Simulation summary

| Compound | Symmetry | Case | Method | Remark | Result |
|---|---|---|---|---|---|
| half-Heusler MgAuSn | - | - | PBEsol+SOC | - | resistivity rise at 300 K 0.35 % per K; resistivity at 77 K 1.5 μΩ cm; resistivity of 8nm wire along best of three axes at 300 K 21 μΩ cm; current weighted mean free path at 300 K 16 nm; Drude lifetime at 300 K 15 fs; electronic thermal conductivity by Wiedemann Franz at 300 K 87 W/(m K) |
| MgNi$_{2}$O$_{4}$ | I4$_{1}$/a | - | r²SCAN+U | - | rms displacement along one axis at 0 K (Mg) 0.049 Å; rms displacement along one axis at 0 K (Ni) 0.035 Å; rms displacement along one axis at 0 K (O) 0.052 Å |
| TlSn2Cl5 | I4/mcm | - | r²SCAN+rVV10 | - | rms displacement along one axis at 298 K (Tl) 0.186 Å; rms displacement along one axis at 298 K (Sn) 0.185 Å; rms displacement along one axis at 298 K (Cl) 0.159 Å |
| Ba$_{3}$Sb$_{2}$S$_{7}$ | C2/c | - | r²SCAN+rVV10 and r²SCAN | - | electron Frohlich coupling 2.08; electron polaron binding 56 meV; electron polaron mass 1.2 m_e; hole Frohlich coupling 4.13; hole polaron binding 116 meV; mean longitudinal polar phonon 26 meV |
| ZrAsO$_{4}$ | Cm | at a temperature of 300 K | DFT (r2SCAN) | - | median speed (heat carriers along the worst direction) 1.6 km/s; median lifetime (heat carriers along the worst direction) 10 ps |
| Sr2Zn(OH)6 | P21/c | - | DFT (r2SCAN) | - | strongest Raman line 3584 cm-1; strongest Raman line percent of area 26; strongest Raman line efficiency 95 ×10⁻⁹ per cm per sr; total Raman efficiency 360 ×10⁻⁹ per cm per sr; mean electronic permittivity 2.96 |
| Ba$_{2}$YGaS$_{5}$ | P$\bar{1}$ | - | r²SCAN+rVV10 | - | nearest neighbours (Ga–S) 2.22 Å; nearest neighbours (Y–S) 2.67 Å; nearest neighbours (Ba–S) 3.11 Å |
| TaOBr$_{2}$Cl | C2/m | - | r²SCAN+rVV10 | - | highest phonon frequency 919 cm-1; highest longitudinal phonon frequency at gamma 792 cm-1; mean phonon frequency 202 cm-1; Debye temperature of the mean phonon frequency 388 K; widest phonon gap 44 cm-1; zero point energy 37.6 meV/atom |
| Hf$_{2}$V$_{3}$Co | R$\bar{3}$m | - | PBEsol+SOC | - | highest phonon energy 41 meV |
| Ca$_{2}$ScTaO$_{6}$ | P2$_{1}$/c | at a temperature of 600 K | DFT (r2SCAN) | - | lattice thermal conductivity within one 100 nm grain (a) 2.4 W/(m K); lattice thermal conductivity within one 100 nm grain (b) 2.3 W/(m K); lattice thermal conductivity within one 100 nm grain (c) 2.5 W/(m K) |
| Mg$_{15}$ZnO$_{16}$ | P4/mmm | - | DFT (r2SCAN) | - | mean on site force constant (Mg) 192 N/m; mean on site force constant (Zn) 154 N/m; mean on site force constant (O) 198 N/m |
| InAl$_{2}$N$_{3}$ | Cc | - | DFT (r2SCAN) | signs depend on the cell's orientation | piezoelectric strain coefficient (d31) 1.1 pC/N; piezoelectric strain coefficient (d32) 1.1 pC/N; piezoelectric strain coefficient (d33) -2.3 pC/N; piezoelectric strain coefficient (d35) -0.4 pC/N |